DFT results

r²SCAN on HSE06 geometries run on monoclinic O2Zr, lanthanum–vacancy defect pair (LaZr–VO), S = 1/2 center of charge -2 and roughly C1 symmetry, on the O site coordinated by 3 Zr at 2.09 Å on average finished: integrated spin density summed over all La sites = 0.02 electrons, integrated spin density summed over all O sites = 0.30 electrons, integrated spin density summed over all Zr sites = 0.68 electrons